First-principles data

r2SCAN+rVV10 run on tetragonal yttrium disilicide (001) on a hexagonal vanadium diboride (10-11) substrate finished: interface separation energy = 2.41 J m-2, shortest nearest-neighbour distance across the interface = 2.03 Å, junction contact potential = -0.22 eV